Computed values

When a Zn atom (bonded to 4 O; 3.00 Å from the defect) at interstitial H (charge -1; as a hydroxyl; nearest metals Zn at 2.5 Å, Zn at 2.5 Å, Zn at 2.6 Å, Zn at 2.8 Å and Zn at 3.0 Å) in a-InGaZnO (In:Ga:Zn = 1:3:6) is calculated with LAK on r²SCAN geometries (remark: such values missed their lab check; a learned potential made the glass; it may ionize in a larger cell; metals trap two of the electrons, and in HSE06 such forms are almost never as stable as charge +1), the quadrupole coupling C_Q of ⁶⁷Zn is -16.9 MHz.

We ran r²SCAN+rVV10 on Al(NMe2)3 adsorbed on α-quartz SiO2(0001) with 9.7 geminal silanols per nm² (molecular adsorption, coverage 0.70 nm⁻²) (remark: at best metastable, as a reacted form is lower in r2SCAN+rVV10) and found that its net Bader charge on the adsorbate is 0.01 e and its vacuum level shift on adsorption is -0.06 eV.

When gaseous CuCl(SMe2) (name: chloro(dimethyl sulfide)copper) is calculated with PBE0-D3(BJ)//ωB97X-D3(BJ) (remark: not checked against measurements; the double hybrid and the other functionals disagree), the vertical ionization energy is 8.68 eV, the adiabatic ionization energy is 8.61 eV, the adiabatic electron affinity (the anion is rearranged) is 1.09 eV and the anion vertical detachment energy (the anion is rearranged) is 3.24 eV.

We ran r²SCAN-D4//ωB97X-D3(BJ) on the gas-phase dissociation Hf(OMe)4(CO) → Hf(OMe)4 + CO (remark: not checked against measurements) and found that its bond dissociation energy at 0 K is 0.12 eV.

When the reaction N-H* + Ru(EtCp)(dmpd) → N-Ru(EtCp)* + Hdmpd (Ru(EtCp)(dmpd) = (2,4-dimethylpentadienyl)(ethylcyclopentadienyl)ruthenium) at a full inhibitor layer of acetic acid (bound by AcOH + NH2* → C2H3O2* + NH3; 4.3 per nm²), less one molecule per cell, on a-Si3N4 with 4.3 NH2/nm² and 4.3 NH/nm² (A = 1.16 nm², P = 10 Pa) is calculated with transition-state theory on rev-vdW-DF2//r²SCAN+rVV10 (remark: not checked against measurements; from a constrained structure, not a true saddle; its edge-sharing tetrahedra may be unusually reactive; one patch of a glass that a learned potential made; the slab has a lower form; with estimated vibrations), the Arrhenius activation energy of the reaction from the adsorbed state (250 °C) is 3.19 eV, the log10 of the rate constant of the reaction from the adsorbed state in s⁻¹ (250 °C) is -16.5, the log10 of the reverse rate constant in s⁻¹ (250 °C) is 4.7 and the log10 of the reaction probability per collision (250 °C) is -27.7.

We ran HISS on an O vacancy near the interface of HfO2/SiO2 on Si(001) (2.2 Å into the amorphous SiO2 from interface 1, the upper (001) face of Si against SiO2, at a site bonded to 2 Si) (remark: one site in one model; one charge is only metastable; not converged with the cell's size; the same calculation in HSE06 missed its lab check) and found that its transition level above valence band of Si (+2/+1) is -0.68 eV, its transition level above valence band of Si (+2/0) is -0.78 eV and its transition level above valence band of Si (+1/0) is -0.87 eV.

When gaseous Ru(allyl)(cod) (name: (allyl)(1,5-cyclooctadiene)ruthenium) is calculated with binary-encounter-Bethe (BEB) theory on Hartree-Fock orbitals with an ωB97M-V threshold (remark: not checked against measurements; Hartree-Fock's electronic state may differ from DFT's), the total electron-impact ionization cross section at 8 eV is 0.204 Å², the total electron-impact ionization cross section at 10 eV is 0.985 Å², the total electron-impact ionization cross section at 12 eV is 2.61 Å², the total electron-impact ionization cross section at 15 eV is 5.93 Å², the total electron-impact ionization cross section at 20 eV is 12.6 Å² and the total electron-impact ionization cross section at 30 eV is 22.7 Å².

When the first transition state in the aqueous cleavage of the Si-N bond of SiF3-NHSiH3 (a cluster model of silicon nitride) by water (helped by NH4⁺) (3 further explicit waters, etchant at 1 mol/L, associative path; at this point: Si-O forms) is calculated with B3LYP-D4/C-PCM, the Si-N distance (bond to the leaving group) is 1.675 Å, the magnitude of the imaginary frequency is 47 cm-1, the Si-O distance (forming bond) is 2.536 Å and the angle between the forming bond and the bond to the leaving group is 80 degrees.